DFT results

r2SCAN predicts that Zr_Cu in cubic copper in Fm-3m, No. 225 has a relaxation volume (216-site supercell) of 12.3 Å³, a distance from the defect atom to the nearest Cu atom of 2.63 Å and a Bader charge of the Zr defect atom of 1.51 e. r2SCAN with HSE06 band edges gives Li_Si in beta-trisilicon tetranitride (remark: an unsure finite-size correction) a zero phonon line (electron capture at charge -2) of 3.33 eV, a relaxation energy (electron capture at charge -2) of 0.87 eV, a mean phonon energy (electron capture at charge -2) of 97 meV, a lower bound on the Huang Rhys factor (electron capture at charge -2) of 8.9, a classical barrier to nonradiative capture (electron capture at charge -2) of 1.75 eV and an emission width at 300 K (electron capture at charge -2) of 0.70 eV. r2SCAN+rVV10 gives the reaction Si-C + H2O → Si-OH + H-C of one molecule with one Si-C bond in Si40C44H60 model of a-SiC:H at 42 at% H (minimum from a search over such bonds) (remark: barely checked against measurements; the glass is a bond-switching model; probably about 0.2 eV too low, to judge by coupled cluster on molecules) a transition-state energy (relative to the free gas and the empty glass) of 0.98 eV. r2SCAN+rVV10//rev-vdW-DF2 predicts that the reaction NiCp(NO)* + H* → Ni(NO)* + CpH* on Si-terminated NiSi2(111) (remark: this method puts whole depositions too far uphill) has a reaction energy (each species adsorbed separately) of -0.20 eV. ωB97M-V//r2SCAN+rVV10 predicts that tricarbonyl(trimethylenemethane)ruthenium adsorbed on a full inhibitor layer of HCOOH (bound by HCOOH + OH* → CHO2* + H2O; 1.4 per nm²), less one molecule per cell, on methylated amorphous SiO2 (a model of SiOCH), with 2.8 Si-CH3 and 1.4 OH per nm² (1.45 nm² cell) (remark: not checked against measurements; one patch of a glass that a learned potential made; the slab may have a lower form) has a molecular adsorption energy (negative if bound) of -0.57 eV. r2SCAN+rVV10 gives the reaction [C4H7O]* + Hf(NMe2)4 → NMe2* + [C4H7O]Hf(NMe2)3* (Hf(NMe2)4 = tetrakis(dimethylamido)hafnium) at a full inhibitor layer of butanal (bound by butanal → C4H7O* + ½ H2; 5.9 per nm²) on bare Mo(110) slab (supercell area of 1.54 nm²) (remark: not checked against measurements; from a constrained structure, not a true saddle) a transition-state energy (relative to the separated reactants) of 5.29 eV and an activation barrier (from the adsorbed state) of 5.90 eV. PBEsol predicts that trigonal Ti6O in P-31m, No. 162 (after r2SCAN structural relaxation) has a ballistic conductance per area (across the (0001) plane) of 0.479 ×10¹⁵ S/m², a ballistic conductance per area (across the (10-10) plane) of 0.307 ×10¹⁵ S/m², a ballistic conductance per area (across the (11-20) plane) of 0.310 ×10¹⁵ S/m² and a ballistic conductance per area (across the (10-11) plane) of 0.435 ×10¹⁵ S/m². r2SCAN on HSE06 geometries gives B_Hf in monoclinic hafnium(IV) oxide (charge 0, spin 1/2, about C1 symmetry, nucleus: O with 3 Hf at 2.05 to 2.10 Å, 2.83 Å from the atom with the most spin) a quadrupole coupling eQVzz/h of ¹⁷O of 0.93 MHz and a net spin on the atom (in its Voronoi cell) of 0.017 electrons. PBEsol predicts that perovskite SrTiO3 with 4 Ca for Sr in 8 formula units (one quasi-random cell, (110) film clamped to the lattice of SrRuO3, space group P1) (remark: not checked against measurements; the perovskite cell's tilts and polarity may come from its cation order; functionals give different space groups; for one orientation of the dopants) has a strain energy relative to the stress-free cell of 17.9 meV per formula unit. PBEsol predicts that polar orthorhombic (space group No. 29) HfO2 with Al on 6.25% of cation sites, compensating V_O on 1.56% and uncompensated V_O on 3.12% of O sites (zero pressure, one Hf30Al2O61 SQS) (remark: not checked against measurements) has a mean static permittivity (at fixed strain) of 22.7, a mean optical permittivity of 5.52, a static permittivity along the long axis a (at fixed strain) of 20.1, a static permittivity along b (at fixed strain) of 24.4 and a static permittivity along the polar axis c (at fixed strain) of 23.4. PBEsol predicts that polar orthorhombic (Pca21) ZrO2 with La on 12.5% of the cation sites and F on 6.25% of the anion sites (stress-free, one quasi-random Zr28La4O60F4 cell) (remark: not checked against measurements) has a lattice constant a of 5.327 Å, a lattice constant b of 5.127 Å and a lattice constant c of 5.178 Å. HSE06 (relaxed in HSE06) gives F_O in a-InGaZnO4 (cooling rate 3 K/ps) (replacing O that had bonds to Ga (1.88 Å), Zn (2.02 and 2.10 Å) and In (2.29 Å), n-type limit (EF at CBM), ½F2 and ½O2 reservoirs) (remark: a learned potential made the glass; not checked against measurements; one site in one model) a formation energy (charge +1) of -0.86 eV. a mean-field microkinetic model on optB88-vdW//rev-vdW-DF2 (worse than guessing on published processes) predicts that thermally activated (plasma-free) ALD of RhAl on RhAl(110) exposing both Al and Rh, exposures in the order RhF6, AlCl3, H2 (doses: 10 Pa for 2 s then 100 Pa for 10 s then 100 Pa for 10 s, with 5 s purges) (remark: this model missed its lab check; saturation is unsure, as dense layers rebuild the surface; self-limited growth, off the film's composition) has a net Al growth per cycle (300 °C) of 0.00 atoms/nm², a net Rh growth per cycle (300 °C) of 1.8 atoms/nm², a net Al growth per cycle (400 °C) of 0.00 atoms/nm² and a net Rh growth per cycle (400 °C) of 2.3 atoms/nm². PBEsol at r2SCAN's lattice gives C_i in monoclinic gallium sesquioxide (charge 0, at a 3-fold site of O, C1 symmetry, local vibrational mode: the 2nd highest of 2, an asymmetric Ga-C-Ga stretch) (remark: its lab check passed, but had no case like this) a harmonic wavenumber of 853 cm-1. RPBE-D3//r2SCAN+rVV10 predicts that Si(nPr)(OMe)3 adsorbed on 4H-SiC(0001), with one OH on each top Si atom (0.56 intact molecules per nm²) (remark: not checked against measurements; an idealized termination) has an adsorption energy (negative if bound) of -0.70 eV. HSE06 gives an O vacancy (charge +1; the missing O was bonded to 1 In and 2 Ga; nearest metals In at 1.4 Å, Ga at 1.8 Å, Ga at 3.2 Å, Ga at 3.3 Å and Ga at 3.4 Å) in amorphous oxide with a metal composition of In:Ga:Zn = 1:4:1 (remark: not checked against measurements; a learned potential made the glass) an energy relative to the mean of the two neighbouring charge states (positive if this form is never stable) of 1.29 eV.